We ran rev-vdW-DF2 on the Si-terminated ZrSi2(021) slab with H substituted at one Si site 5.3 Å below the surface (axes c < a < b, H sits at the side of the vacancy, whose formation is included) and found that its H height above the topmost atoms of the clean surface is -4.66 angstrom, its shift of H from its lattice site is 1.08 angstrom, its shortest H–Si distance is 1.66 angstrom, its Bader effective charge of H is -0.56 e and its maximum host-atom displacement is 0.10 angstrom.